First-principles data

Calculations on a neutral Ca monovacancy (9-fold site) in Ca3Cu2Mn2Sb4 (P-3m1) (simulation box of 33 atoms) with PBEsol yield a N(E) within ~0.4 eV of EF of 0.274 states/eV per atom, a near-EF spin polarization of -7.35 %, a total spin moment per cell of 0.304 μ_B and a maximum spin magnetic moment on a single atom of 3.768 μ_B.